First-principles data

| formula | symmetry | system | theory | remark | result |
|---|---|---|---|---|---|
| CaBiO2I | Cmcm | - | r²SCAN+rVV10 | - | electron effective mass m* 0.61 mₑ |
| B2 MoW | - | - | r²SCAN | - | density of states within about 0.4 eV of the Fermi energy 0.482 states/eV per atom |
| (11-20)-oriented CsAuF6 surface | R-3 | 11.9 Å thick | optB88-vdW | doubtful: it includes the strain energy of another functional's geometry | surface energy per unit area 0.23 J/m^2 |
| (010)-oriented YAlO3 surface | Pmc2_1 | 11.3 Å thick | r²SCAN+D3(BJ)-ATM | - | ionization energy 6.45 eV |
| ZrPdPtSi2 | I-4m2 | - | MACE-MPA-0 (machine-learned potential) | - | volume per atom 15.9 Å^3/atom |
| MnFeGe | Pnma | - | mBEEF | - | density of states within about 0.4 eV of the Fermi energy 0.365 states/eV per atom; near-E_F spin polarization -24.15 %; maximum local spin moment 3.315 μB |
| Ca4YIn5 | P4/mmm | - | GGA-PBEsol | - | formation enthalpy -0.52 eV atom⁻¹ |
| FeZn2Al4Ga2 | Amm2 | - | PET-OMat-S (machine-learned potential) | - | Θ_D (elastic) 271.5 K |
| (11-20)-oriented Ti3AgS6 surface | R-3 | 11.7 Å thick | r²SCAN+D3(BJ)-ATM | - | surface energy per unit area 0.67 J/m^2 |
| (10-10)-oriented Ba5Ca surface | P-62m | 12.8 Å thick | GGA-PBEsol | doubtful: the cells may differ in a second way, such as a distortion that only some of them made, so their differences needn't come from the stated change | density of states within about 0.2 eV of the Fermi energy 1.566 states/eV per atom |
| Pt5PdSe12 | C2/m | - | r²SCAN+D3(BJ)-ATM | - | density of states within about 0.4 eV of the Fermi energy 0.166 states/eV per atom |
| MgSc3Pd2 | - | (110) thin film, ~12 Å thick | GGA-PBEsol | - | density of states within about 0.2 eV of the Fermi energy 0.926 states/eV per atom |
| BaAu2GaGe | Cmme | Cu atom occupying a Ga lattice site (CuGa), 1/6 substitution | r²SCAN | doubtful | substitution energy 0.85 eV |
| ScOF | Fddd | Ti atom occupying a Sc lattice site (TiSc), 1/8 substitution | RS-DDH | doubtful | computed widest gap in the density of states around E_F 4.102 eV |
| Cu2ZnSnS4 | Pmn2_1 | O atom occupying a S lattice site (OS) (site 3 of 3), 1/16 substitution | r²SCAN | doubtful: the cells may differ in a second way, such as a distortion that only some of them made, so their differences needn't come from the stated change | average of the 4 shortest interatomic distances from the doping site 2.293 angstrom |
| Cu3VS2Te2 | Cmm2 | Ag atom occupying a Cu lattice site (Ag(Cu)) (site 2 of 2), 1/12 substitution | r²SCAN+rVV10 | - | substitution energy 0.48 eV |